First-principles data

* C8H6Br2Cl2CuN4 (P21/c): HSE06 calculated energy band gap 2.65 eV